Computed values

InLi2RbCl6 in R-3, No. 148, point defect V_Cl^{×}, 30-atom cell by LDA => total spin magnetic moment of the cell 1 μ_B, largest atomic spin magnetic moment 0.460 μ_B
PdRb2Br4Cl2 in I4/mmm, No. 139, point defect V_Cl^{×}, 36-atom cell by r2SCAN => total spin magnetic moment of the cell 1 μ_B, largest atomic spin magnetic moment 0.497 μ_B
V3Ba2O9 in P21, No. 4, point defect Nb_V (site 3 of 3), 1 in 6 by r2SCAN => total spin magnetic moment of the cell 2 μ_B, largest atomic spin magnetic moment 1.536 μ_B
Pb2TlLiO6 in R3, No. 146, point defect In_Pb (site 2 of 2), 1 in 8 by PBEsol => total spin magnetic moment of the cell 1 μ_B, largest atomic spin magnetic moment 0.121 μ_B